alpha-PbO2-type MgF2(010) slab
functional: r²SCAN
E_surf: 0.89 J/m2

BaMg6Hg2 (space group P4/mmm, #123)
functional: r²SCAN
magnetic moment: 0.00 μB per atom

antiperovskite La3InC
functional: r²SCAN
magnetic moment: 0.00 μB per atom

T2-phase Ta5GeB2(112) slab
functional: r²SCAN
E_surf: 3.17 J/m2

PtBiSb (space group P213)
functional: r²SCAN
shear modulus G: 47 GPa
modulus of elasticity: 123 GPa

Bi2Se (space group P-3m1)
functional: r²SCAN+rVV10
mean atomic volume: 31.7 A^3/atom

BaCu2SnSe4 (space group Ama2), (100) surface
functional: HSE06, as a correction to r²SCAN
remark: about 0.9 eV more on a face of like energy
EA (HSE06): 2.77 eV
ionization energy of the lowest-energy surface (HSE06): 4.40 eV

Hf12ZrN7 (space group R-3, #148)
functional: r²SCAN
magnetic moment: 0.00 μB per atom

Zn5Se4S (space group R3m, #160)
functional: HSE
mean atomic volume: 22.5 A^3/atom

HgCdPCl (space group Pmma, #51)
functional: r²SCAN+rVV10
calculated density: 5.74 g/cm3
E_compound − E_competing phases: 52 meV per atom
E_coh: 2.29 eV atom⁻¹

Hf3Nb2Al3 (space group P6_3/mcm, #193)
functional: r²SCAN
root mean square Fermi velocity: 2.64 10⁵ m/s
ωp (E ∥ a): 1.97 eV
Drude plasma frequency for E ∥ b: 1.97 eV
plasma frequency ωp along c: 3.43 eV

SmTmO3(100) slab (space group Pnma, #62)
functional: band alignment in G0W0 (on r²SCAN's bands)
remark: about 0.4 eV more on a face of like energy; 4f levels left out
G₀W₀ ionization energy (IE) of the lowest-energy facet: 7.29 eV
G0W0 electron affinity of the most stable surface: 0.22 eV